LDA run on ordered CaCd₀.₅Zn₀.₅Se₂ (R3m) finished: directional harmonic mean hole mass ⟨1/mh*⟩⁻¹ = 0.430 m₀